Computed values

Within ωB97X-D3(BJ), gaseous PhPO3H2⁻ (doublet, anion of: phenylphosphonic acid) (remark: the ion is at best metastable) is found to have a spin population on each OH group (Hirshfeld) of 0.02, a spin population (Hirshfeld) of the phosphorus atom of 0.10, a Hirshfeld atomic spin population of the O with no bonded H neighbors of 0.02, a Hirshfeld atomic spin population of the C with no bonded H neighbors of 0.20, a minimum stockholder (Hirshfeld) spin population summed over the atoms of one CH group of 0 and a maximum Hirshfeld spin population on a single CH group of 0.31.